DFT results

[r²SCAN molecular dynamics] hydroxylated monoclinic HfO2(-111), with 2.3 terminal OH and 2.3 bridging OH per nm², then modified (OH replaced by F: 3.1 per nm²), recoil ejection of Hf from the surface, kick along the outward normal to the Hf atom, which has 6 Hf-O and 1 Hf-F bonds to the surface and lies 2.01 Å below the highest atom, 1.31 nm² cell at 0 K, one trajectory after a recoil of 24.01 eV: potential energy change ΔV at 124.3 fs along the trajectory = 14.12 eV, potential energy change ΔV at 163.87 fs along the trajectory = 15.83 eV, potential energy change ΔV at 193.87 fs along the trajectory = 13.71 eV, potential energy change ΔV at 225.98 fs along the trajectory = 16.85 eV
[r²SCAN molecular dynamics] initially clean Si(100)-p(2×2) buckled-dimer surface with F at a coverage of 13.5 × 10¹⁴ cm⁻², one impact of a neutral 25 eV He atom, incident along the normal, on a line that passes 0.72 Å from F 1.0 Å above the top and 1.81 Å from Si 0.2 Å below the top, slab at 0 K, depths below the host's highest atom, negative above it (remark: one trajectory, not a mean): potential energy change ΔV at 12.9 fs along the trajectory = 5.00 eV, potential energy change ΔV at 15.1 fs along the trajectory = 6.48 eV, potential energy change ΔV at 24 fs along the trajectory = 15.29 eV, potential energy change ΔV at 25.1 fs along the trajectory = 14.05 eV, potential energy change ΔV at 43.9 fs along the trajectory = 10.37 eV, potential energy change ΔV at 58.9 fs along the trajectory = 10.92 eV